We ran r2SCAN meta-GGA on the I_{Se} defect (site 2 of 2) in Y8GaSe4S3 (R-3m, rhombohedral) (on 1 of 8 sublattice sites) and found that its substitution energy E_sub is 2.4 eV.
We ran r2SCAN meta-GGA on NbVNi12In2 (I4/mmm, tetragonal) and found that its electronic density of states near the Fermi level (within about 0.4 eV) is 0.547 states/eV per atom and its mixing energy relative to VNi6In and NbNi6In in the P4/mmm structure is 3.540 meV/atom.
When the neutral V_{F} defect in Cs2TaF2Br4 (C2/m, monoclinic) (36-atom supercell, referenced to the pure elements) is calculated with HSE06 hybrid DFT (remark: doubtful: it includes the strain energy of another functional's geometry), the formation energy E_f is 5.7 eV.
We ran DFT (PBEsol) on the Na_{Al} defect (site 1 of 2) in CaAl2O4 (P21/m, monoclinic) (on 1 of 8 sublattice sites) and found that its computed widest gap in the density of states around EF is 4.698 eV and its computed HOMO-LUMO gap is 0.000 eV.
When the (101) surface plane of VMo4Ge3 (I4/mcm, tetragonal) (d_slab = 10.9 Å) is calculated with r2SCAN meta-GGA, the surface energy σ is 1.9 J m⁻².
When La8P4S3 (C2/m, monoclinic) is calculated with mBEEF, the electronic density of states near the Fermi level (within about 0.4 eV) is 0.549 states/eV per atom.
When a neutral Ga vacancy (5-fold site) in SrAg3Ga9 (P-1) (26-atom cell, from the pure elements) is calculated with DFT (PBEsol) (remark: doubtful: a label or description may not fit the structure that was computed), the formation energy E_f is 0.5 eV.
When Cd substituting for Mg in Mg2In9Bi (P4/mmm) (1 in 4) is calculated with r2SCAN meta-GGA (remark: doubtful: the k-mesh, or the interpolation on it, may be too coarse), the unit-cell parameter a is 4.758 Å, the lattice parameter c is 13.73 Å and the average of the 12 shortest interatomic distances from the doping site is 3.300 Å.
When the (100) surface plane of Rh3Sn4 (C2/m, monoclinic) (d_slab = 18.8 Å) is calculated with SCAN+rVV10 (remark: doubtful: it includes the strain energy of another functional's geometry), the surface energy σ is 1.7 J m⁻².
When the Hg_{In} defect in Ni3AuInBi (P3m1, trigonal) (on 1 of 6 sublattice sites) is calculated with PET-OMAD-S (machine-learned potential), the substitution energy E_sub is 0.5 eV.
We ran DFT (PBEsol) on the (10-10) surface plane of Nb3V3Pt2 (R32, rhombohedral) (d_slab = 8.1 Å) and found that its vacuum work function is 4.2 eV.
We ran HSE06 hybrid DFT on the neutral V_{Au} defect (8-fold site) in LaAu5Ga2Sn (P4/mmm, tetragonal) (36-atom supercell, referenced to the pure elements) (remark: doubtful: it includes the strain energy of another functional's geometry) and found that its formation energy E_f is 0.7 eV.